First-principles data

Crystal, Case, Method, Remark, "Standard deviation of the whole ESR pattern from In, Ga and H hyperfine splittings [mT]", "Standard deviation of the whole ESR pattern from In, Ga and H hyperfine splittings (without the nucleus that adds most) [mT]", Participation ratio of the spin (as a share of a cell of about 170 atoms)
a-In–Ga–Zn–O with cation ratio In:Ga:Zn = 1:2:1, "O vacancy (charge +1; the missing O was bonded to 3 Ga; nearest metals Ga at 1.8 Å, Ga at 1.9 Å, Ga at 2.2 Å, Zn at 2.8 Å and Ga at 3.5 Å)", LAK on r2SCAN geometries, not checked against measurements; a learned potential made the glass; this form is never the stable one in HSE06, 109.3, 8.1, 0.031
a-InGaZnO4 (cooling rate 270 K/ps), "O vacancy holding one H (charge 0; as H on metal; the missing O was bonded to 1 In and 2 Ga; nearest metals Ga at 1.7 Å, Ga at 1.7 Å, Zn at 2.9 Å, In at 3.4 Å and Zn at 3.5 Å)", HSE06 on r2SCAN geometries, not checked against measurements; a learned potential made the glass; this form is never the stable one in HSE06, 413.6, 9.7, 0.037